- Nb4CuC2S (P-6m2, #187): DFT-r2SCAN ρ × λ (worst axis) 27.4 ×10⁻¹⁶ Ω m²